DFT results

* Si(100)-(2×1):H with one H per dimer Si atom, one impact of a neutral 50 eV Ar atom, incident at 55° from the normal, on a line that passes 1.07 Å from H 1.4 Å above the top and 1.85 Å from Si at the top, slab at 0 K, at the moment of the greatest force on the projectile: PBEsol on r2SCAN geometries (remark: not checked against measurements; one trajectory, not a mean) potential energy (relative to the slab at rest and the projectile far away) 19.24 eV
* fluorinated β-Ga2O3(010), θ(F) = 11.6 nm⁻², ligand transfer F* + GeCl4 → Cl* + GeFCl3, which hands Cl to a top Ga atom (originally bonded to 3 F and 2 O), 1.37 nm^2 surface supercell: HSE06-D3(BJ)//r2SCAN+rVV10 (remark: not checked against measurements; the surface is metastable, as it has a lower form) energy of the most strongly bound state found (relative to the separated reactants) -1.31 eV
* amorphous In-Ga-Zn oxide (In:Ga:Zn = 4:1:1), Ga atom (neighbours O at 1.89, 1.91, 1.93 and 2.05 Å; nearest metal Ga at 2.86 Å; 1.9 Å from the defect) with the most spin in its sphere at an O vacancy with one H 2.0 Å away (charge 0; as H on metal; the missing O was bonded to 3 In and 1 Zn; the metals nearest to the vacant site are In at 1.9 Å, Ga at 1.9 Å, In at 2.5 Å, In at 3.0 Å and Zn at 3.0 Å): r²SCAN (remark: not checked against measurements; a learned potential made the glass; the structure isn't a minimum in HSE06; it may ionize in a larger cell; this method's Ga and In couplings were 30 to 70% too small in two measured radicals; the isotropic part lacks core polarization; this form is never the stable one in HSE06) isotropic ⁶⁹Ga hyperfine coupling 1143 MHz, principal ⁶⁹Ga hyperfine value (smallest in size) 1091 MHz, principal ⁶⁹Ga hyperfine value (middle in size) 1091 MHz, principal ⁶⁹Ga hyperfine value (largest in size) 1247 MHz
* Ru(0001) with no preadsorbed species, band of the scissor of CH2 bonded to O and Ru (one mode per cell) at the reacting site after the step OMe* → H2C=O* + H* (earlier: OMe is adsorbed alone), supercell cross-section 1.0 nm²: r2SCAN+rVV10 (remark: such values missed their lab check in r2SCAN+rVV10; the product may have lower forms) harmonic wavenumber 1443 cm-1, harmonic wavenumber with D in place of H 1082 cm-1
* cubic yttrium oxide, Al substituting for Y complexed with a vacant O site, charge -2, C1 symmetry, local vibrational mode: the highest of 2, mainly a stretch of O-Al: r²SCAN (remark: its lab check passed, but had no case like this; may lie within the host's longitudinal optical band) harmonic wavenumber 652 cm-1, harmonic wavenumber (¹⁸O in place of ¹⁶O at an O 1.83 Å from the defect's Al) 645 cm-1
* Ni2Al3 (P-3m1, #164), Li substituting for Al, energetically preferred site among the inequivalent ones: RPBE on r2SCAN geometries (remark: not checked against measurements) solution energy (against bulk Li and bulk Al) 1.26 eV
* Si–Si bond cleavage in the silicon cluster model Si(OH)3-Si(OH)3 by OH⁻ in aqueous solution, associative attack at 1 molar etchant, with 3 more water molecules included explicitly: ωB97M-V/SMD//B3LYP-D4 (remark: this method missed its lab check; B3LYP-D4 and ωB97M-V disagree, so the saddle may be misplaced) gas-phase electronic part of the Gibbs energy barrier at 25 °C 28.6 kJ/mol, continuum solvation part of the Gibbs energy barrier at 25 °C 20.9 kJ/mol, zero-point part of the Gibbs energy barrier at 25 °C -2.6 kJ/mol, thermal enthalpy part of the Gibbs energy barrier at 25 °C -0.1 kJ/mol, entropic (-TΔS) part of the Gibbs energy barrier at 25 °C 0.3 kJ/mol
* indium zinc oxide (amorphous, 1 In per 2 Zn), O atom (bonded to 1 In and 3 Zn; 3.77 Å from the defect) at an O vacancy holding one H (charge -1; as H on metal; the missing O was bonded to 2 In and 2 Zn; nearest metals Zn at 1.9 Å, In at 1.9 Å, Zn at 2.4 Å, In at 2.6 Å and Zn at 3.0 Å): r²SCAN (remark: such values missed their lab check; a learned potential made the glass; it may ionize in a larger cell; metals trap two of the electrons, and in HSE06 such forms are almost never as stable as charge +1) quadrupole coupling C_Q of ¹⁷O -2.43 MHz, field-gradient asymmetry η 0.33
* hexagonal lanthanum oxide, Al substituting for La complexed with a H interstitial, charge 0, spin 1/2, about C1 symmetry, nucleus: La with 7 O at 2.41 to 2.99 Å, 3.8 Å from the atom with the most spin: PBEsol on HSE06 geometries (remark: this charge is never the stable one; the cell is far too small for this state; the isotropic part lacks core polarization) isotropic ¹³⁹La hyperfine coupling a 34.0 MHz, axial ¹³⁹La hyperfine coupling b (A∥ = a + 2b) 9.79 MHz
* amorphous phase of In-Ga-Zn-O with 3:1:1 cation stoichiometry, Zn atom (bonded to 4 O; 2.77 Å from the defect) at an O vacancy with one H 4.0 Å away (charge -1; as H on metal; the missing O was bonded to 2 In and 2 Zn; the metals nearest to the vacant site are Ga at 1.6 Å, In at 1.6 Å, Zn at 2.1 Å, Ga at 3.2 Å and Zn at 3.4 Å): r²SCAN (remark: not checked against measurements; a learned potential made the glass; it may ionize in a larger cell; metals trap two of the electrons, and in HSE06 such forms are almost never as stable as charge +1; without the cell's charged background, about 0.2 eV higher per unit of positive charge; with the core hole its sign may differ) initial-state Zn 1s binding-energy shift (relative to its element's mean in the defect-free film) -0.30 eV, initial-state Zn 1s binding-energy shift (relative to the same atom without the defect) -0.22 eV
* SiO2(101) (α-cristobalite, 4.9 single silanols/nm²), band of the bend of OH bonded to Si (mixed with the motion of the slab's own bonds; the lower in wavenumber of 2 such; one mode per cell) at the reacting site after the step O-SiMe3* + ZnEt2 → O-ZnEt* + SiMe3Et (earlier: SiMe3(NMe2) binds at O-H and loses NMe2 as HNMe2), supercell cross-section 1.6 nm²: rev-vdW-DF2 (remark: not checked against measurements; the product may have lower forms; less sure, as it couples to atoms that were held) infrared intensity (per cell, field normal to the surface) 29 km/mol
* rock salt Al0.67Sc0.33N with As on 2.08% of the anion sites, unstressed, disorder represented by a single Al32Sc16N47As quasirandom cell: r²SCAN (remark: the same calculation in r2SCAN+rVV10 missed its lab check) energy relative to the wurtzite phase 206.4 meV per formula unit
* dissociation of adsorbed SiH3Cl into SiH2Cl* and H* on Si-terminated MoSi2(112) (tetragonal phase) bearing 1.8 C6H6 per nm², cell cross-section 1.65 nm^2: harmonic transition-state theory on optB88-vdW//rev-vdW-DF2 (remark: the same calculation in rev-vdW-DF2 missed its lab check on clean surfaces' barriers; DFT didn't follow the whole path) log10 of the forward rate constant in s⁻¹ (200 °C) 7.8, log10 of the forward rate constant in s⁻¹ (300 °C) 8.4, log10 of the forward rate constant in s⁻¹ (400 °C) 8.9, log10 of the reaction probability per collision from the gas (300 °C, if the layer doesn't block it) -2.0
* amorphous Ta3N5, reaction Ta-N + H2S → Ta-SH + H-N of one molecule with one Ta-N bond, at one 1.94 Å bond picked for a low product, with the attacked Ta bonded to 5 N, and the leaving N to 3 Ta at angles of 100° and 102° to the bond: r2SCAN+rVV10 (remark: this method missed its lab check on reaction energies; a learned potential made the glass; other bonds change too; the search is unsure in glasses with a metal; the molecule falls apart with no barrier; the attacked bond doesn't fully break) reaction energy (from the free gas and the empty glass, negative if favourable) -0.40 eV
* van der Waals bilayer of MoSSe in AbA BcB registry with the Se sides of its two Se-Mo-S layers facing each other, under 8 GPa of vertical compressive stress, atomic planes lettered upward, capitals mark anions: HSE06 on r2SCAN+rVV10 geometries (remark: not checked against measurements) splitting of the top two valence bands at K 140 meV, mean electrostatic potential at the upper layer's atoms minus the lower's -101.6 mV
* HfO2 (monoclinic, (001) orientation) on SiO2 (amorphous), Si atom (bonded to 1 H at 1.50 Å and 3 O at 1.61 to 1.63 Å; bonded to the added H; 1.1 Å into the amorphous SiO2 from the interface) at interstitial H (charge -1; 0.5 Å into the amorphous SiO2 from the interface) in a stack: HSE06 ΔSCF (remark: atoms' shifts narrowly missed their lab check; one small model of the interface; the frozen core made Si's shifts 12% too large in test molecules) core-level Si 2p binding-energy shift (relative to the same atom without the defect) -0.85 eV